{"formula": "PdCo₃ intermetallic", "sg": "Cmmm", "xc": "EAM (force field)", "Hill-averaged shear modulus G_H [GPa]": 58.60, "modulus of elasticity (Hill average) [GPa]": 158.1, "Voigt-Reuss-Hill Poisson ratio ν_VRH": 0.349, "polycrystalline P-wave velocity [km s⁻¹]": 5.141, "polycrystalline transverse sound velocity [km s⁻¹]": 2.475, "Debye temperature from elastic constants [K]": 358.9}
{"formula": "C1 N2 Ta2 W1", "sg": "Pm", "case": "under uniaxial strain of +3.6% in the [001] direction", "xc": "optB88-vdW", "density of states N(E) averaged over approximately E_F ± 0.2 eV [states/eV per atom]": 0.150}
{"formula": "AlIn2GaO6", "sg": "R3", "case": "-1.5% biaxial strain in the (0001) plane", "xc": "GGA-PBEsol", "mean atomic volume [Å³/atom]": 10.9}
{"formula": "YScAlN3", "sg": "P3m1", "xc": "PET-OMAD-S (machine-learned potential)", "mean atomic volume [Å³/atom]": 11.2}